Computed values

DFT (r2SCAN) run on Al at the coincidence interface of Mo(110) with Ti-terminated TiN(111), substituting on the most open Mo site, one solute atom per 0.98 nm², matched at 14:13 surface cells, rotated by 0.8°, TiN strained by 0.2% and -2.7% (remark: not checked against measurements; an idealized interface, with no sites tried inside the TiN) finished: dopant or impurity segregation energy, bulk Mo substitutional site as zero (negative if trapped) = -0.01 eV
scalar-relativistic PBE0 run on neutral Pd atom interacting with a neutral Xe atom in vacuum, lowest electronic state found, head-on collision, by centre-of-mass energy (remark: not checked against measurements) finished: distance of closest approach at 1 eV = 2.103 angstrom, distance of closest approach at 3 eV = 1.956 angstrom, distance of closest approach at 10 eV = 1.736 angstrom, distance of closest approach at 30 eV = 1.499 angstrom, distance of closest approach at 100 eV = 1.227 angstrom, distance of closest approach at 300 eV = 0.986 angstrom
optB88-vdW//rev-vdW-DF2 run on MoO₂(NH)Br(ad) → MoO₂(HBr)N(ad) step on the Mo/N termination of β-Mo₂N(001) (remark: the same calculation in rev-vdW-DF2 missed its lab check; the program warned about an electronic state; a reactant or product has no intact minimum) finished: E_TS − E_IS, with the adsorbed reactant as initial state = 2.43 eV
ωB97M-V//r2SCAN+rVV10 run on amorphous HfO₂ surface with an OH density of 6.7 nm⁻², reaction O-H* + SiMe2(NMe2)2 → O-SiMe2(NMe2)* + HNMe2 (SiMe2(NMe2)2 = bis(dimethylamino)dimethylsilane), 1.19 nm² cell (remark: not checked against measurements; one patch of a glass that a learned potential made) finished: E(adsorbed products) − E(separated reactants) = -1.37 eV
transition-state theory on optB88-vdW//r2SCAN+rVV10 run on Ru(0001) (clean surface), reaction BuCHCH2 → C6H11* + H* (by C-H scission; BuCHCH2 = 1-hexene), 1.01 nm² cell, gas at 10 Pa (remark: r2SCAN+rVV10 missed its lab check on sticking probabilities; assumes that the H is carried off) finished: log10 of the net rate per site in s⁻¹ at 150 °C, ignoring competing reactions = 4.4, log10 of the net rate per site in s⁻¹ at 250 °C, ignoring competing reactions = 4.4, log10 of the net rate per site in s⁻¹ at 350 °C, ignoring competing reactions = 4.4, log10 of the net rate per site in s⁻¹ at 450 °C, ignoring competing reactions = 4.3
r2SCAN+rVV10 run on cluster of 3 Co atoms on TiN(111) where the next N layer is replaced in full by F, lowest form found, unreacted with the surface (remark: this method missed its lab check; rests on an intact structure that is metastable against reacting with the surface; an idealized termination; the reference is hcp Co, though this method puts fcc lower) finished: energy per atom above the bulk-metal reference = 3.16 eV
transition-state theory on optB88-vdW//r2SCAN+rVV10 run on Si(100)-(2×1), with one H on each dimer atom, reaction Hf(MeCp)2Me(OMe) → Hf(MeCp)2(OMe)* + Me* (opening one of the surface's Si-Si bonds; Hf(MeCp)2Me(OMe) = methoxo(methyl)bis(methylcyclopentadienyl)hafnium), 1.18 nm² cell, gas at 10 Pa (remark: r2SCAN+rVV10 missed its lab check on sticking probabilities; from a constrained structure, not a true saddle; the product can fall back, so it assumes a further step that takes 1 s; with estimated vibrations) finished: log10 of the net rate per site in s⁻¹ at 150 °C, ignoring competing reactions = -8.6, log10 of the net rate per site in s⁻¹ at 250 °C, ignoring competing reactions = -7.4, log10 of the net rate per site in s⁻¹ at 350 °C, ignoring competing reactions = -8.2, log10 of the net rate per site in s⁻¹ at 450 °C, ignoring competing reactions = -9.1
LAK on r2SCAN geometries run on amorphous In-Ga-Zn oxide (In:Ga:Zn = 1:2:1), O atom (neighbours Zn at 1.91 Å (which has 4 O), Ga at 1.94 Å (4 O), Zn at 2.14 Å (5 O), In at 2.15 Å (6 O); 3.27 Å from the defect) at an O vacancy holding two H (charge +1; as H2; the missing O was bonded to 1 In, 1 Ga and 1 Zn; nearest metals Ga at 2.0 Å, Zn at 2.0 Å, In at 2.9 Å, Ga at 3.1 Å and Ga at 3.2 Å) (remark: a learned potential made the glass; this form is never the stable one in HSE06) finished: site-projected s spin magnetisation (PAW sphere) = 0.003 electrons, p-orbital spin population in the atom's PAW sphere = 0.042 electrons
ωB97X-D3(BJ) run on gaseous SnCl2(OH)2⁻, doublet, anion of: dichlorodihydroxotin finished: zero-point vibrational energy = 0.772 eV, lowest harmonic vibrational frequency = 74 1/cm, highest ν_harm = 3870 1/cm
DFT (r2SCAN) run on Pt (#225), C trapped at a vacancy, C next to 5 Pt (remark: run without spin, though r2SCAN would give the crystal moments; rough, from a coarse k-mesh) finished: Ω_rel = 2.7 Å3
r2SCAN+rVV10 run on pristine CoSi₂(111) terminated by a complete Si–Co–Si triple layer, C atom (bonded to 2 H and 2 C) of intact adsorbed EtCOOH, coverage 0.91 per nm² (remark: at best metastable, as a reacted form is lower) finished: C–H bond length = 1.10 angstrom, minimum bond distance r_min(C–C) = 1.49 angstrom, max. C-C bond distance = 1.52 angstrom, z coordinate relative to the highest non-hydrogen atom of the slab without adsorbate = 4.1 angstrom
rev-vdW-DF2 on r2SCAN+rVV10 geometries run on isolated Cu adatom on free-standing graphene containing a Stone-Wales defect (remark: the same calculation in r2SCAN+rVV10 missed its lab check) finished: binding energy at the most stable site, relative to the free atom (positive = bound) = 0.78 eV, saddle-point energy for permeation relative to the free atom = 3.74 eV, most favourable site energy, adatom on the perfect sheet taken as zero = -0.40 eV, energy relative to an adatom on the pristine sheet at the transition state for passing through = 4.12 eV
scalar-relativistic PBE0 run on neutral Si atom interacting with a neutral Sn atom in vacuum, lowest electronic state found, relative to the separate atoms (remark: not checked against measurements) finished: E_int at R = 0.7 Å = 472.0 eV, E_int at R = 0.8 Å = 286.6 eV, E_int at R = 0.9 Å = 175.4 eV, E_int at R = 1 Å = 110.2 eV, E_int at R = 1.1 Å = 71.11 eV, E_int at R = 1.2 Å = 46.79 eV
B2GP-PLYP-D3(BJ)//ωB97X-D3(BJ) run on gaseous RuF3Cl, name: chlorotrifluororuthenium (remark: not checked against measurements; a ground state's spin is unsure) finished: ionisation energy (vertical) = 12.08 eV, adiabatic ionisation potential (AIP) = 10.65 eV, EA_vert = 4.01 eV, EA (adiabatic) = 4.48 eV
rev-vdW-DF2 run on bare Ag(111), ordered monolayer of the thiol C12H10S (R-SH → RS* + ½ H2, R = biphenyl-4-yl), 3.47 molecules per nm², 1 per cell (remark: without the metal adatoms that real thiolates bind) finished: average number of molecule–surface bonds = 2 per molecule, mean d(S_mol–Ag_surf) = 2.51 angstrom
r2SCAN-D4/SMD//B3LYP-D4 run on SiF₃-NHSiH₃ + H₂SO₄ reaction in water (Si–N bond breaking, silicon nitride cluster model), 3 further explicit waters, etchant at 1 mol/L, its parts already together, associative path (remark: this method missed its lab check) finished: ΔG(separated reactants → reactant complex) at 25 °C = 29.0 kJ mol⁻¹, activation free energy from the separated reactants to the first transition state (Si–O bond formation) at 25 °C = 40.0 kJ mol⁻¹, free-energy difference at 25 °C (first intermediate, an adduct, minus separated reactants) = 30.8 kJ mol⁻¹, G(TS2) − G(separated reactants) for H transfer at 25 °C = 29.0 kJ mol⁻¹, G(INT2, adduct) − G(separated reactants) at 25 °C = -4.1 kJ mol⁻¹, relative free energy of the product complex (PC) at 25 °C, with the sum of the isolated reactants set to zero = -37.2 kJ mol⁻¹